First-principles data

Task: estimate the DFT (r2SCAN) result for Sr2Ga2Sn3 in C2/m.
Answer: Sn 5p PDOS per atom integrated over occupied states 2.9 and band center ε_5p − E_F of occupied Sn states -2.57 eV

Q: What does r²SCAN shifted to the HSE06 gap give for tetragonal La2Fe2O3S2 in I4/mmm?
A: The refractive index perpendicular to the c axis at 589 nm is 2.43 and the n_c(589 nm) is 2.23.

Q: What does r²SCAN + SOC give for cubic Cs2KRhH6 in Fm-3m?
A: The split-off energy Δ_so is 0.19 eV, the spin splitting of the valence band is 0.00 meV, the valence-band spin-splitting coefficient α is 0.00 eV Å, the conduction-electron spin splitting is 0.00 meV and the conduction band spin splitting parameter α_c is 0.00 eV Å.

Q: What does r²SCAN+rVV10 give for C8H20Br2N2 in P21/c?
A: The theoretical direct band gap is 5.47 eV.